Simulation summary

Au₂Hg₂Sc₂TeS₅ (P1)
functional: r2SCAN+SOC
remark: doubtful
directionally averaged hole effective mass (harmonic mean): 1.137 m_e

intermetallic Ni₆SnPb (Cmmm)
functional: GGA-PBEsol
DOS within ~0.4 eV of E_F: 0.958 states/eV per atom
G_VRH: 59.81 GPa
Hill Young's modulus E_H: 161.5 GPa
maximum phonon frequency at Γ (simulation cell): 260.6 cm^-1
enthalpy of mixing ΔH_mix from the I4/mmm end members Ni₃Sn and Ni₃Pb: 2.524 meV/atom
Poisson's ratio (Hill): 0.350

lithium vanadium fluoride (LiVF₆) (C2/m), +2.4% uniaxial deformation along [001], cell otherwise fixed
functional: r2SCAN meta-GGA
static dielectric constant κ: 7

MgZnCdSe₂Te (Cm)
functional: r2SCAN meta-GGA
electron band mass: 0.13 m_e